compound & space group & case & functional & remark & calculated band gap [eV] \\
\hline
rhombohedral Ni5Pb & R32 & on the lattice of Pd5Pb & PBEsol+SOC & - & 0.0 \\
ScInY2N4 & Cm & - & PBE0 & - & 2.7 \\
monoclinic SnGeSe4 & C2 & - & rMS-RPBEl & doubtful: it relaxed to a cell whose proportions differ from the given one's by over 8% & 1.9 \\
monoclinic W3Te5S & Cm & - & r2SCAN & - & 1.0 \\